The (100) surface of SmPtSi3 (space group I4mm) was studied in learned potential, on a structure that it relaxed and DFT didn't, where its H adsorption energy from a machine-learned potential (structure relaxed with the same potential) equals -0.16 eV, its E_ads(CH3) from MLIP relaxation equals 0.30 eV and its MLP-predicted E_ad of H minus that of CH3 on the MLP-relaxed structure equals -0.46 eV. Within our DFT code (r2SCAN), GaAs doped to 10^17.05 cm⁻³ with magnesium, grown at 800 °C in 10^−4 bar of hydrogen with the anion chemical potential a fraction 0.7 of the way from the anion-poor to the anion-rich limit, and subsequently annealed at 600 °C is found to have a log10 of the hole concentration in cm⁻³ of 17.03, a log₁₀(compensating charge density/cm⁻³) of 13.42 and a supersaturation expressed as a chemical potential difference of -0.879 eV. Within VASP (r2SCAN) with the Fermi model, Si:As (20 nm, 4×10²⁰ cm⁻³) on Si:B (4×10¹⁸ cm⁻³) annealed for 0.001 s at 1200 °C is found to have a sheet resistance R_s of 353 Ω/sq and an active doping level at the surface of 16.5 10¹⁹ cm⁻³. Within r2SCAN+rVV10, HfGe2N4 (space group R-3m) (no spin) is found to have a volume of 12 Å³ per atom. Within r2SCAN meta-GGA, Cu3PO4 (space group C2/c) is found to have a density of 5.17 g/cm^3, a decomposition energy ΔE_d (compound minus competing phases) of 93 meV per atom and a cohesive energy of 4.56 eV/atom. Within r2SCAN, against HSE06's band edges, N on O's site in InIrV2O8 (space group C2/m) is found to have an energy of the defect's acceptor level (E_VBM = 0) of 1.18 eV and an ionization energy of the deepest defect level, measured from the nearer band edge of 1.18 eV. Within r2SCAN meta-GGA, AcTcSi (space group P4/nmm) is found to have a formation energy per atom of -0.5 eV/atom. Within vdW-DF-cx, MgTi2S4 (space group P3m1) is found to have a formation energy per atom of -1.4 eV/atom.